Formula, Symmetry, Case, Theory, Remark, Surface energy σ [J/m²]
TiVC₂, P6₃/mmc, "(112̄0)-oriented surface, 6.0 Å thick", r²SCAN, "doubtful: the cells may be in different spin or electronic states, so their differences needn't come from the stated change", 3.29
Au5Zn2Ga2, C2/m, "(110) surface, 7.8 Å film", MACE-MPA-0 (machine-learned potential), -, 0.56
YGa3Al2, P-3m1, "(10-10) surface, 11.7 Å film", r2SCAN+SOC, doubtful: it includes the strain energy of another functional's geometry, 1.00
Mg₂Ag₃In, P3̄m1, "(101̄0)-oriented surface, 16.2 Å thick", vdW-DF3-opt1, doubtful: it includes the strain energy of another functional's geometry, 0.97